Formula & Case & Functional & Remark & +3/+1 trap level above the valence band edge of amorphous Al$_2$O$_3$ [eV] \\
\hline
near-interfacial V_O defect with one H atom added, a-Al$_2$O$_3$ on a-SiO$_2$ & distance from interface 1 into the amorphous Al$_2$O$_3$: 2.1 Å & TASK & one site in one model; the passivant doesn't stay bonded at the defect; an unsure charge correction; its depth differs with its charge; the same calculation in HSE06 missed its lab check & 1.36 \\